Simulation summary

Q: What does r2SCAN ΔSCF on r2SCAN+rVV10 geometries give for a P atom (bonded to 3 H, and to Si of the surface) of intact adsorbed PH3 on clean β-Si₃N₄(0001) surface (surface coverage 0.67 nm⁻²) (remark: its lab check passed, but had no case like this; the surface is metastable, as it has a lower form; at best metastable, as a reacted form is lower)?
A: The core-level P 2p3/2 binding energy (from the vacuum level of the adsorbate-free surface, calibrated to one measured line) is 137.58 eV.

Task: estimate the PBEsol on rescaled r2SCAN geometries result for an unsupported (111) film with a thickness of 0.81 nm, made of RhSi (rhodium silicide) (P2₁3) (12 atomic layers thick, inequivalent surfaces, Rh termination on top, cleaved 0.81 Å above the next Si plane) (remark: not checked against measurements).
Answer: excess energy over the bulk crystal (0 K) 0.433 eV/atom and excess energy per nominal surface area (0 K) 2.20 J/m²

Task: estimate the harmonic transition-state theory on rev-vdW-DF2 result for *Ir(CH₂CHCH₂)(CO)₃ + *O → *Ir(CH₂CCH₂)(CO)₃ + *OH on Ir(211) (remark: this method missed its lab check on barriers; the barrier may be far too high, as the path may not begin at the reactant's lowest pose; probably too high; only an estimate, as no saddle converged).
Answer: log10 of the forward rate constant in s⁻¹ (200 °C, per site at unit coverages) 8.0, log10 of the forward rate constant in s⁻¹ (300 °C, per site at unit coverages) 9.1, log10 of the forward rate constant in s⁻¹ (400 °C, per site at unit coverages) 9.9 and log10 of the backward rate constant in s⁻¹ (300 °C, per site at unit coverages) 1.6

Task: estimate the DD-RSH-CAM result for the Co_Al defect in ordered Sc₀.₁₂₅Al₀.₈₇₅N (Cm) (ordered alloy, Wyckoff position 2a, coordinated by 4 N at an average distance of 1.91 Å) (remark: less sure for a partly filled d or f shell; the carriers may be the host's own; a charge may not be stable; this method missed its lab check).
Answer: transition level above valence band (+4/+1) 0.31 eV and transition level below conduction band (+4/+1) 5.70 eV

Task: estimate the HSE06 ΔSCF on r2SCAN+rVV10 geometries result for a Zr atom (in C6H18N3Zr; bonded to 3 N, and to 2 O of the surface) of reacted Zr(NMe2)4 (split into C6H18N3Zr (on Hf and O) and C2H7N (with H from the slab, with no bond to the surface)) on hydroxylated monoclinic HfO2(-111), with 2.3 terminal OH and 2.3 bridging OH per nm² (coverage 0.76 per nm²) (remark: its lab check passed, but had no case like this; its calibration, in a metal, may not carry over; other products may be lower; less sure for a transition metal in a compound).
Answer: core-level Zr 3d5/2 binding energy (from the vacuum level of the adsorbate-free surface, calibrated to one measured line) 185.78 eV

Task: estimate the LAK on r2SCAN geometries result for a Zn atom (bonded to 4 O; 2.51 Å from the defect) at interstitial H (charge +1; as a hydroxyl; nearest metals Zn at 2.5 Å, In at 2.6 Å, Ga at 2.6 Å, In at 2.7 Å and In at 3.0 Å) in amorphous phase of In-Ga-Zn-O with 4:1:1 cation stoichiometry (remark: such values missed their lab check; a learned potential made the glass).
Answer: quadrupole coupling C_Q of ⁶⁷Zn 21.3 MHz

Task: estimate the r2SCAN+rVV10//rev-vdW-DF2 result for the reaction W(OH)Cl4* → WOCl4* + H* on Si-terminated tetragonal WSi2(112) (remark: this method puts whole depositions too far uphill; the surface itself rearranges).
Answer: reaction energy (each species adsorbed separately) -0.35 eV

Task: estimate the RPBE result for Ti at the Σ5 (210)[001] symmetric tilt grain boundary in fcc Rh (1.24 solute atoms per nm²) (remark: the same calculation in r2SCAN missed its lab check).
Answer: segregation energy from its most stable site in bulk Rh (negative if bound) (most stable site) -0.07 eV

Task: estimate the r2SCAN with half a core hole result for an O atom (neighbours In at 2.14 Å (which has 5 O), In at 2.19 Å (6 O), In at 2.23 Å (6 O), In at 2.26 Å (6 O); 2.36 Å from the defect) at an O vacancy (charge +2; the missing O was bonded to 2 In and 1 Ga; nearest metals In at 2.1 Å, Ga at 2.5 Å, In at 2.6 Å, In at 3.2 Å and In at 3.3 Å) in amorphous In-Ga oxide (In:Ga = 1:1) (1 eV broadening, energy scale calibrated to ZnO's measured peak) (remark: such values missed their lab check; a learned potential made the glass; includes a lasting rearrangement of the glass).
Answer: onset of the O K-edge absorption (where the cross-section reaches 0.25 Mb) 531.34 eV, centroid of the O K-edge absorption (over 528 to 548 eV) 538.25 eV, peak energy of the O K-edge absorption (1st of 3 peaks) 533.7 eV, peak energy of the O K-edge absorption (2nd of 3 peaks) 537.8 eV and peak energy of the O K-edge absorption (3rd of 3 peaks) 541.6 eV

Q: What does r2SCAN + Boltzmann transport give for bcc Mo(100) roughened by 0.25 monolayer of its own atoms on random lattice sites (sample-averaged (N = 2), 159 Å² surface area per cell) (remark: this method missed its lab check; the bare face reconstructs in this cell)?
A: The diffuseness 1 - p of electron scattering (share of drift momentum lost, 0 if specular) is 0.802 and the added resistivity times thickness per surface of a thick film is 10.26 μΩ cm nm.

Task: estimate the DFT (r2SCAN) result for an In atom (bonded to 5 O; 3.76 Å from the defect) at an O vacancy (charge +2; the missing O was bonded to 2 Ga and 2 Zn; nearest metals Ga at 2.1 Å, Zn at 2.2 Å, Zn at 2.3 Å, Ga at 2.3 Å and In at 3.4 Å) in non-crystalline InGaZnO₄ formed by cooling at 3 kelvin per picosecond (remark: such values missed their lab check, which had only other elements; a learned potential made the glass).
Answer: quadrupole coupling C_Q of ¹¹⁵In -277 MHz and field-gradient asymmetry η 0.57

Task: estimate the PBEsol ΔSCF on r2SCAN+rVV10 geometries result for an N atom (bonded to 2 C and Hf, and to Ti of the surface; N-C 1.46 to 1.47 Å, N-Hf 2.20 Å, N-surface Ti 2.29 Å; one of 2 alike) of intact adsorbed Hf(NMe2)4 on clean TiN(100) slab (surface coverage 0.86 nm⁻²) (remark: its lab check passed, but had no case like this; the hole is probably overscreened in this small cell).
Answer: core-level N 1s binding energy (from the Fermi level, calibrated to one measured line) 399.22 eV and core-level N 1s binding-energy shift (relative to the substrate's own line) 1.79 eV